According to DFT (r2SCAN), cubic TiGa3N4 [Pm-3m] has a density of states within about 0.4 eV of the Fermi level of 0.271 states/eV per atom, a shear modulus (Hill average) of 119.3 GPa, a Young's modulus (Hill average) of 305.2 GPa, a highest zone-centre vibration of the computed cell of 574.4 cm⁻¹, an energy of mixing from GaN and TiN in the Fm-3m structure of 136.8 meV/atom and a Poisson's ratio (Hill average) of 0.279.
At the DFT (PBEsol) level, cubic Mg3HgSe4 [P-43m] (under biaxial strain of +0.8% in the (111) plane) shows a lowest optical phonon at the zone centre (negative if imaginary) of 39.56 cm⁻¹, a mean lattice thermal conductivity at 300 K of 3.119 W/(m K), a lattice thermal conductivity across the c axis at 300 K of 3.105 W/(m K), a lattice thermal conductivity along the c axis at 300 K of 3.149 W/(m K) and a mean lattice thermal conductivity at 300 K with a single isotope of each element of 3.193 W/(m K).
According to DFT (r2SCAN), tetragonal CoAg7 [I4/mmm] (in the CoPd7 lattice) (remark: without LO-TO splitting) has a highest zone-center phonon frequency of 239 cm⁻¹.
According to PET-OMat-S (machine-learned potential), GaAl3As4 [P-4m2] has a mean lattice thermal conductivity at 300 K of 36.26 W/(m K), a lattice thermal conductivity across the c axis at 300 K of 38.63 W/(m K), a lattice thermal conductivity along the c axis at 300 K of 31.52 W/(m K) and a mean lattice thermal conductivity at 300 K with a single isotope of each element of 36.57 W/(m K).
According to DFT-LDA, Ni3AuIn4 [Im-3m] has a volume of 15.7 Å³ per atom.
At the HISS level, CrB-type ScSi [Cmcm] (remark: without LO-TO splitting) shows a highest zone-center phonon frequency of 412 cm⁻¹.
At the DFT (r2SCAN) level, monoclinic Lu2AlInO6 [P2_1/c] shows a mean distance from the Lu site to its 6 nearest neighbours of 2.297 Å.
At the hybrid DFT (HSE06) level, MgRhZn [Pm] shows a density of states within about 0.2 eV of the Fermi level of 0.251 states/eV per atom.
At the r²SCAN+SOC level, rhombohedral In4BSb5 [R3m] (remark: doubtful: it includes the strain energy of another functional's geometry) shows a formation energy of 0.05 eV per atom.
At the DFT (PBEsol) level, tetragonal YZnAsO [P4/nmm] shows a volume of 16.7 Å³ per atom.
According to DFT (PBEsol), monoclinic MgZnCd2Te4 [Cm] (under biaxial strain of +1.5% in the (010) plane) has a theoretical smallest direct gap of 0.895 eV.
At the HSE06+D3(BJ) level, HfTi2S6 [P-31m] (remark: without LO-TO splitting) shows a highest zone-center phonon frequency of 386 cm⁻¹.
According to BLYP, monoclinic InAlGa2N3As [Pm] has a density of states within about 0.2 eV of the Fermi level of 0.073 states/eV per atom.
According to DSH, tetragonal Pb4GeTe5 [I4/mmm] has a theoretical smallest direct gap of 0.927 eV.
According to DFT (PBEsol), InGa3Sb3As [Pm] has a shear modulus (Hill average) of 28.62 GPa, a Young's modulus (Hill average) of 72.48 GPa, a highest zone-centre vibration of the computed cell of 243.2 cm⁻¹, an energy of mixing from InGa3Sb4 and InGa3As4 in the Pm structure of -2.963 meV/atom, a Poisson's ratio (Hill average) of 0.266 and a Vickers hardness (empirical estimate) of 4.322 GPa.
According to r²SCAN+D3(BJ), Hf3GeO8 [Pmmm] (remark: without LO-TO splitting) has a highest zone-center phonon frequency of 868 cm⁻¹.
At the DFT (r2SCAN) level, monoclinic In3YSb2Te6 [Cm] shows a mean electron effective mass of 0.22 electron masses.
At the optPBE-vdW level, tetragonal Ir10CoNi [I4/mmm] shows a net magnetic moment of 0.16 μB per atom.
According to HISS, Zn5HgS2Te4 [P3m1] has a theoretical smallest direct gap of 0.926 eV.
According to OFR2, tetragonal Y2PdAg [P4/mmm] (remark: doubtful) has a density of states within about 0.2 eV of the Fermi level of 0.674 states/eV per atom.
At the DFT (r2SCAN) level, Zr4Nb4SiGe3 [I4mm] shows a density of 7.319 g/cm³, a mean distance to the nearest neighbour of 2.761 Å, a lattice constant a of 5.436 Å, a lattice constant c of 15.09 Å and a mean distance from the Nb site to its 8 nearest neighbours of 2.738 Å.
At the PET-OMat-S (machine-learned potential) level, Cd3HgS3Te [Pc] shows a shear modulus (Hill average) of 15.56 GPa, a Young's modulus (Hill average) of 42.00 GPa, a highest zone-centre vibration of the computed cell of 267.6 cm⁻¹, an energy of mixing from Hg4S3Te and Cd4S3Te in the Pmn21 structure of 1.915 meV/atom, a Poisson's ratio (Hill average) of 0.350 and a longitudinal speed of sound in a polycrystal of 3.492 km/s.
According to PET-OMAD-S (machine-learned potential), rhombohedral Hf2VMo2 [R-3m] (+3.6% strain applied along the [11-20] axis) (remark: without LO-TO splitting) has a highest zone-center phonon frequency of 223 cm⁻¹.
At the AFQMC level, SiH3Cl [Pmn21] shows a cohesive energy of 3.022 eV/atom.